First-principles data

1. transition-state structure for B diffusing into CoSi2(110) (Co/Si termination), B coverage 1.2 atoms/nm², between the most stable subsurface sites at depths of up to 2.15 Å and 2.15–4.3 Å: rev-vdW-DF2 (remark: the saddle leads to a state with a displaced host atom) height of B above the clean surface's top atoms -2.07 Å, distance from B to the nearest Si 1.95 Å, distance from B to the nearest Co 1.97 Å, Bader charge of B -0.69 e